DFT-r2SCAN predicts that C on Si's site next to interstitial H in beta-Si3N4 (P63/m) (charge -1, Cs symmetry, atom: the defect's H, with 1 C as neighbours) (remark: the defect has a further local mode, which wasn't calculated) has a largest principal self-force constant with all other atoms frozen of 31.4 eV/Å², a self-force constant along the middle principal axis with the rest of the lattice frozen of 7.17 eV/Å², an on-site IFC (softest axis, other atoms fixed) of 6.76 eV/Å² and a ΔZPE (H − D, harmonic approximation) of 100 meV.
DFT-r2SCAN gives the Si_Zr–H_i center in monoclinic zirconium oxide (charge -1, C1 symmetry, atom: the defect's H, with 1 Si as neighbours) a largest principal self-force constant with all other atoms frozen of 26.2 eV/Å², a self-force constant along the middle principal axis with the rest of the lattice frozen of 3.15 eV/Å², an on-site IFC (softest axis, other atoms fixed) of 2.87 eV/Å² and a ΔZPE (H − D, harmonic approximation) of 80 meV.
DFT-r2SCAN gives the B_Si–Fe_i center in Si (elemental silicon) (charge 0, C3v symmetry, atom: the defect's B, with 4 Si and 1 Fe as neighbours) (remark: further local modes may be missing) a largest principal self-force constant with all other atoms frozen of 14.8 eV/Å², a self-force constant along the middle principal axis with the rest of the lattice frozen of 10.1 eV/Å² and an on-site IFC (softest axis, other atoms fixed) of 9.94 eV/Å².
DFT-r2SCAN predicts that the P_Si–O_i center in 4H-carborundum (4H polytype, charge +1, C1 symmetry, atom: the defect's P, with 4 C as neighbours) (remark: the defect has a further local mode, which wasn't calculated) has a largest principal self-force constant with all other atoms frozen of 36.3 eV/Å², a self-force constant along the middle principal axis with the rest of the lattice frozen of 32.8 eV/Å² and an on-site IFC (softest axis, other atoms fixed) of 30.0 eV/Å².
DFT-r2SCAN gives interstitial O next to interstitial O in monoclinic HfO2 (P21/c) (charge +2, C1 symmetry, atom: the defect's O with the shorter distance to its nearest O, with 2 O and 2 Hf as neighbours) a largest principal self-force constant with all other atoms frozen of 22.9 eV/Å², a self-force constant along the middle principal axis with the rest of the lattice frozen of 15.0 eV/Å² and an on-site IFC (softest axis, other atoms fixed) of 7.67 eV/Å².
DFT-r2SCAN predicts that a vacancy of Si next to interstitial H in α-quartz SiO2 (P3221) (charge -1, C1 symmetry, atom: the defect's H, with 1 O as neighbours) (remark: may depend on the cell's size and k-points) has a largest principal self-force constant with all other atoms frozen of 14.5 eV/Å², a self-force constant along the middle principal axis with the rest of the lattice frozen of 4.50 eV/Å², an on-site IFC (softest axis, other atoms fixed) of 4.13 eV/Å² and a ΔZPE (H − D, harmonic approximation) of 73 meV.
DFT-r2SCAN gives the F_O–H_i center in zircon-type hafnium(IV) silicate (charge 0, C1 symmetry, atom: the defect's F, with 1 H, 1 Si, 2 Hf and 4 O as neighbours) a largest principal self-force constant with all other atoms frozen of 10.9 eV/Å², a self-force constant along the middle principal axis with the rest of the lattice frozen of 9.98 eV/Å² and an on-site IFC (softest axis, other atoms fixed) of 7.20 eV/Å².
DFT-r2SCAN gives a N_i center in InGaZnO4 (indium gallium zinc oxide) (#10) (Ga and Zn ordered in rows, charge +3, C1 symmetry, atom: the defect's N, with 2 O and 1 In as neighbours) (remark: further local modes may be missing) a largest principal self-force constant with all other atoms frozen of 58.0 eV/Å², a self-force constant along the middle principal axis with the rest of the lattice frozen of 50.3 eV/Å² and an on-site IFC (softest axis, other atoms fixed) of 8.47 eV/Å².